{"formula": "Hf6Sc2In", "sg": "#71", "xc": "r²SCAN+SOC", "remark": "doubtful: it includes the strain energy of another functional's geometry", "Sc8In–Hf8In mixing energy (I4/mmm endmembers as reference) [meV atom⁻¹]": 27.60}